| Crystal | System | Theory | Remark | Outward kinetic energy left to the Cl3Si once it has escaped (estimated after a recoil of 3.997 eV) [eV] |
|---|---|---|---|---|
| hydrogen-terminated silicon (111) surface (one H per topmost atom) after uptake of 2.6 HCl per square nanometer | recoil ejection of Cl from the surface, outward normal impulse on an outermost chlorine atom bound to 1 surface silicon atom, 1.15 nm² simulation cell at 0 K | r2SCAN molecular dynamics | not checked against measurements | 0.02 |